We ran r2SCAN meta-GGA on hexagonal BaCdBO3F (P-6) and found that its crystal density is 5.204 g/cc, its mean nearest-neighbour distance is 1.824 Å, its cell parameter a is 5.214 Å, its c is 4.439 Å and its mean Cd-site bond distance (CN = 5) is 2.213 Å.
We ran AM05 on cubic ScZrRu2 (Fm-3m) and found that its average volume per atom is 16.3 Å^3/atom.
When AlB4N5 (I-4) (+4.5% biaxial strain in the (001) plane, other dimensions held) is calculated with rev-vdW-DF2, the computed band gap is 3.64 eV.
When tetragonal ordered GeAs0.25P0.75 (I4mm) (P = 9 GPa) is calculated with r2SCAN meta-GGA, the frequency of the lowest Γ-point optical mode (negative values denote imaginary frequencies) is 80.63 cm-1.
When hexagonal Mo6Ge2P (P-62m) is calculated with r2SCAN meta-GGA, the heat of formation is -0.17 eV atom⁻¹.
When orthorhombic BSeCl (Amm2) (uniaxial strain ε = +2% along [010]) is calculated with EV93, the computed direct band gap is 2.160 eV.
When monoclinic CaGa3Ge (Cm) is calculated with mBEEF, the N(E) within ~0.2 eV of E_F is 0.272 states/eV per atom.
We ran PET-MAD-S 1.6+D3(BJ) (machine-learned potential) on tetragonal Ga7As6Sb (I-4m2) and found that its heat of formation is -0.40 eV atom⁻¹.